Computed values

CdHg2ZnTe4 (Pmm2), ε_[001] = +1.2%, uniaxial | MACE-MPA-0+D3(BJ) (machine-learned potential) | energy relative to the unstrained structure 0.311 meV/atom | uniaxial stress σ (positive in tension) 0.257 GPa
Ba2ZrSi2O8 (P4bm), -1.5% biaxial strain in the (001) plane | PET-MAD-S 1.6 (machine-learned potential) | energy relative to the unstrained structure 4.174 meV/atom | average in-plane stress (tensile positive) -2.903 GPa
MgFe2O4 (I4_1/amd), +0.8% biaxial strain parallel to (100) | rigid-ion Morse (force field) (remark: doubtful) | energy relative to the unstrained structure 1.253 meV/atom | average in-plane stress (tensile positive) 2.423 GPa
HfTiZr2O8 (I-42m), +0.75% biaxial strain parallel to (001) | DFT (r2SCAN) | energy relative to the unstrained structure 2.002 meV/atom | average in-plane stress (tensile positive) 3.851 GPa